Calculated properties

YIn2AlN4 [Pm, #6] was studied in PBEsol (remark: doubtful), where its average ε_∞ equals 7.081 and its direction-averaged n(0) equals 2.661.
Within PBEsol, ordered Cd0.5Zn0.5Se [P-4m2, #115] (-1% biaxial strain in the (001) plane) (remark: doubtful) is found to have an average ε_∞ of 8.582 and a direction-averaged n(0) of 2.929.
Fr4Au4Se3S [Imm2] (at 3 GPa) was studied in PBEsol, where its average ε_∞ equals 5.715 and its direction-averaged n(0) equals 2.391.
Within r²SCAN+D4, CsRbCdZn2O4 [Cm, #8] is found to have an average ε_∞ of 3.826 and a direction-averaged n(0) of 1.956.
RbI2 [C2/m, #12] (on the lattice of CsI2) was studied in r2SCAN, where its average ε_∞ equals 3.689 and its direction-averaged n(0) equals 1.921.
Within r²SCAN+D3(BJ), CuAl2Se3I [Cm, #8] is found to have an average ε_∞ of 5.791 and a direction-averaged n(0) of 2.406.
Within PBEsol, SbTlF6 [R-3, #148] is found to have an average ε_∞ of 2.049, a direction-averaged n(0) of 1.431 and a double refraction (n_e − n_o) of 0.008.
Within PBEsol, BaTeF6 [C2/m, #12] (on the lattice of SrTeF6) (remark: doubtful: a control may not isolate what it is meant to, or may not be quite as described) is found to have an average ε_∞ of 2.258.
Within PBEsol, NaRbK2OI2 [I4mm, #107] (remark: doubtful) is found to have an average ε_∞ of 3.162 and a direction-averaged n(0) of 1.778.
When CaI2 (P-3m1) is measured, the refractive index is 1.8 (at 410 nm). Within r²SCAN+D3(BJ)-ATM, CaI2 [P-62m, #189] is found to have an average ε_∞ of 4.696, a direction-averaged n(0) of 2.167 and a double refraction (n_e − n_o) of -0.017.
In the lab, TiO2 (phase not stated) shows a refractive index of 2.9 (at 488 nm, 298 K). In the lab, TiO2 (rutile, P42/mnm) shows an electronic permittivity of 7.3 (square of refractive index). TiO2 [Ibam] was studied in r2SCAN, where its average ε_∞ equals 3.524 and its direction-averaged n(0) equals 1.877.
CsRbK2O4 [C2] was studied in LDA, where its average ε_∞ equals 2.922 and its direction-averaged n(0) equals 1.709.
Within PBEsol, BaCa2Se2S [Imm2, #44] is found to have an average ε_∞ of 5.568 and a direction-averaged n(0) of 2.360.
Within PBEsol, Mg3CdSe2Te2 [R3m, #160] (remark: doubtful) is found to have an average ε_∞ of 5.933 and a direction-averaged n(0) of 2.436.
Cs5AuSOSe [P4mm, #99] was studied in HLE16, where its average ε_∞ equals 2.781, its direction-averaged n(0) equals 1.668 and its double refraction (n_e − n_o) equals 0.099.
Within PBEsol, Ca3Zn5S5Se3 [P3m1, #156] (remark: doubtful) is found to have an average ε_∞ of 5.668 and a direction-averaged n(0) of 2.381.
Cd2MgZn3O6 [P1, #1] was studied in r2SCAN (remark: doubtful), where its average ε_∞ equals 4.657 and its direction-averaged n(0) equals 2.158.
Cs2InGaSe4 [C2, #5] was studied in r2SCAN, where its average ε_∞ equals 4.035 and its direction-averaged n(0) equals 2.009.
In2H2O2SeS [Pm, #6] was studied in r2SCAN, where its average ε_∞ equals 4.675 and its direction-averaged n(0) equals 2.162.
Within PBEsol, ordered AlAs0.6Sb0.4 [R3m, #160] (remark: doubtful) is found to have an average ε_∞ of 10.74, an average κ_L at 300 K of 29.03 W/(m K), a κ_L perpendicular to c at 300 K of 33.21 W/(m K), a lattice thermal conductivity in the c direction at 300 K of 20.69 W/(m K), an isotopically pure lattice thermal conductivity κ_pure at 300 K, averaged over x, y and z of 29.39 W/(m K) and a direction-averaged n(0) of 3.278.
Ba3GeS5 [P-43m, #215] was studied in r2SCAN, where its average ε_∞ equals 4.364, its direction-averaged n(0) equals 2.089 and its double refraction (n_e − n_o) equals 0.000.
BaSrHfPtO6 [Cm, #8] was studied in r2SCAN, where its average ε_∞ equals 5.227 and its direction-averaged n(0) equals 2.286.
Within r2SCAN, Rb2SbF5 [Cmcm, #63] is found to have an average ε_∞ of 2.321 and a direction-averaged n(0) of 1.524.
Within PBEsol, YAl2CNO [R-3m, #166] (remark: doubtful) is found to have an average ε_∞ of 7.825 and a direction-averaged n(0) of 2.797.
Within HLE16, LiBeBi [P63mc, #186] (remark: doubtful) is found to have an average ε_∞ of 16.96 and a direction-averaged n(0) of 4.119.
Within PBEsol, RbKAuBi [P21/m, #11] (remark: doubtful) is found to have an average ε_∞ of 8.964 and a direction-averaged n(0) of 2.994.
Within PBEsol, CaAg2S2 [P-3m1, #164] (remark: doubtful) is found to have an average ε_∞ of 8.030 and a direction-averaged n(0) of 2.834.
Within r2SCAN, NaCd2GaSe4 [I-42m, #121] is found to have an average ε_∞ of 5.681 and a direction-averaged n(0) of 2.383.
Within SOGGA, Rb2TaNbO6 [Imm2, #44] (on the lattice of K2TaNbO6) is found to have an average ε_∞ of 5.737 and a direction-averaged n(0) of 2.395.
Ta3NbN4O4 [Cm] was studied in PBEsol, where its average ε_∞ equals 7.917 and its direction-averaged n(0) equals 2.814.
Within PBEsol, ZnSnSeO6 [P312, #149] (remark: doubtful) is found to have an average ε_∞ of 4.899 and a direction-averaged n(0) of 2.213.
Within r²SCAN+D4, BaSr3SbBr5 [Imm2, #44] (-0.8% biaxial strain in the (010) plane) is found to have an average ε_∞ of 3.886 and a direction-averaged n(0) of 1.971.